{"compound": "Ba3 La1 Nb2 O9", "space_group": "P-3m1", "method": "r2SCAN", "mean Bader basin volume (Ba) [Å³]": 23.6, "mean Bader basin volume (La) [Å³]": 17.6, "mean Bader basin volume (Nb) [Å³]": 9.4, "mean Bader basin volume (O) [Å³]": 14.1}
{"compound": "Mo1 Ni6 Ta1", "space_group": "Pmm2", "method": "r2SCAN", "mean Bader basin volume (Ta) [Å³]": 12.4, "mean Bader basin volume (Mo) [Å³]": 13.0, "mean Bader basin volume (Ni) [Å³]": 11.4}
{"compound": "C3 O9 Rb2 Sr2", "space_group": "I2_13", "method": "r2SCAN", "mean Bader basin volume (Rb) [Å³]": 25.2, "mean Bader basin volume (Sr) [Å³]": 16.9, "mean Bader basin volume (C) [Å³]": 3.1, "mean Bader basin volume (O) [Å³]": 16.0}
{"compound": "Al1 Ga3 Ir2 Sc2", "space_group": "Cm", "method": "r2SCAN", "mean Bader basin volume (Sc) [Å³]": 11.3, "mean Bader basin volume (Ir) [Å³]": 27.1, "mean Bader basin volume (Ga) [Å³]": 16.4, "mean Bader basin volume (Al) [Å³]": 8.8}